Computed values

Task: estimate the r2SCAN+D3(BJ) result for BiSbSeTe₂ [C2].
Answer: calculated smallest direct gap 0.746 eV

Task: estimate the DFT-r2SCAN result for KCO₂H [Cmcm].
Answer: mean electron effective mass 2.01 electron masses

Task: estimate the PBEsol+DMFT result for Al₂Mo₅C₃ [R3̄m].
Answer: calculated band gap 0.0 eV

Task: estimate the MACE-MPA-0 (machine-learned potential) result for Au3Ni5 [I-4m2].
Answer: bulk modulus 160 GPa

Q: What does r2SCANh give for BaSnZrTiO6 [P4mm]?
A: The calculated band gap is 2.2 eV.

Q: What does r2SCAN+D3(BJ) give for C₈H₁₂N₄ [P1̄] (+2.4% axial strain along [001] at fixed cross-section) (remark: doubtful)?
A: The hole mass (harmonic mean over directions) is 8.227 m_e.

Task: estimate the DFT-PBEsol result for Au5Ni4 [C2/m] (on the lattice of Pt5Ni4) (remark: doubtful).
Answer: spin polarisation near the Fermi level -37.69 %

Task: estimate the r2SCAN+D3(BJ) result for C₆H₈Ga₂O₄ [P1̄].
Answer: formation energy -0.6 eV per atom